First-principles data

Rb2ZrSe3 (Cmcm) by r2SCAN+rVV10 → V/N 34 Å³/atom
Na2AgPdCl6 (P1, no. 1) by r2SCAN → V/N 23 Å³/atom
Li3LaTe3 (R-3, no. 148) by r2SCAN+rVV10 → V/N 29 Å³/atom
Li2PaCl6 (P4_2/mnm, no. 136) by r2SCAN → V/N 25 Å³/atom
TmFe2Ge2 (I4/mmm, no. 139) by r2SCAN → V/N 16 Å³/atom
K2Mg2TeO6 (C2/m, no. 12) by r2SCAN → V/N 14 Å³/atom
ordered K0.5Na0.5I (R-3m, no. 166) by r2SCAN+rVV10 → V/N 38 Å³/atom
Ra3Tc2O9 (R-3m, no. 166) by r2SCAN → V/N 15 Å³/atom